MgZnNF (Imma, #74) by HSE -> E_form -1.44 eV/atom
LiGe (P2/m, #10) by r²SCAN -> E_form -0.25 eV/atom
BiTe2O5F (P21) by r2SCAN+D4 -> E_form -1.36 eV/atom
CaCd2P2 (P-3m1) by r²SCAN -> E_form -0.72 eV/atom
Mg2Pb (Fm-3m, #225) by r²SCAN -> E_form -0.17 eV/atom [measured: formation enthalpy = -53 kJ/mol]
RaGeO3 (C2/c, #15) by r2SCAN+rVV10 -> E_form -2.48 eV/atom
Au3Cd (P63/mmc, #194) by GGA-PBEsol -> E_form -0.14 eV/atom
SrBiO2Cl (I4mm, #107) by HSE -> E_form -2.01 eV/atom
NaVWO6 (Cm, #8) by r²SCAN -> E_form -2.40 eV/atom
CaPd3Be (Pm-3m, #221) by r²SCAN -> E_form -0.60 eV/atom
YMgAu2 (Fm-3m) by r²SCAN -> E_form -0.81 eV/atom
Yb2ScTaO6 (P21/c, #14) by r²SCAN -> E_form -3.48 eV/atom